DFT results

[LAK] AuCu3-type YTl3 (Pm-3m, No. 221), r2SCAN structure: areal ballistic conductance for transport normal to the (001) plane = 0.629 ×10¹⁵ S/m², areal ballistic conductance for transport normal to the (110) plane = 0.635 ×10¹⁵ S/m², areal ballistic conductance for transport normal to the (111) plane = 0.624 ×10¹⁵ S/m²